According to PBEsol, the band of the O-H stretch of OH bonded to Hf (the highest in wavenumber of 3 such; one mode per cell) at the reacting site before the step Hf-O-H* + InMe3 → Hf-O-InMe2* + CH4 (earlier: HfCl4 binds at O-H and loses Cl as HCl, then H2O replaces the grafted group's Cl with OH, releasing HCl (three times)) on (101)-oriented alpha-cristobalite SiO₂ with 4.9 Q3 Si-OH surface sites per nm² (1.6 nm² surface cell) (remark: not checked against measurements) has an absolute IR intensity A per cell (E-field perpendicular to the surface) of 110 km/mol.

At the PBEsol level, the band of the rock of BH2 bonded to B and N (one mode per cell) at the reacting site after the step N-H* + B2H6 → N-B2H5* + H2 on (0001) face of beta-Si₃N₄ carrying 6.0 NH₂ sites and 6.0 NH sites per nm² (1.5 nm² surface cell) (remark: not checked against measurements; the product may have lower forms) shows an absolute IR intensity A per cell (E-field perpendicular to the surface) of 0.0 km/mol.